Simulation summary

* Al₂CdSe₂Te₂ (No. 5): HSE06@PBE computed smallest direct gap 2.329 eV
* Ga6AlAs7 (R3m): PBEsol hole effective mass (harmonic mean over directions) 0.087 m_e
* InTaO₂ (No. 187): r2SCAN+rVV10 cell volume per atom 14 Å^3/atom
* ZnCa₂O₃ (No. 71): PBEsol (remark: doubtful: it includes the strain energy of another functional's geometry) ΔEf -2.6 eV per atom
* AlIn₂P₃ (No. 156): PBEsol hole effective mass (harmonic mean over directions) 0.204 m_e, Hill-averaged shear modulus GH 35.83 GPa, E_Hill 92.28 GPa, C11 127.0 GPa, C12 48.50 GPa
* FeCu₂GeS₄ (No. 121): r²SCAN (remark: doubtful: it includes the strain energy of another functional's geometry) ΔEf -0.5 eV per atom
* SnMoS4 (P-6m2), -0.75% biaxial strain in the (0001) plane: PET-MAD-S 1.6+D3(BJ) (machine-learned potential) cell volume per atom 20 Å^3/atom
* MoWS₄ (No. 187): PBE+D3(BJ) lowest zone-center optical phonon frequency (negative if imaginary) 32.72 cm^-1, mean high-frequency relative permittivity 12.19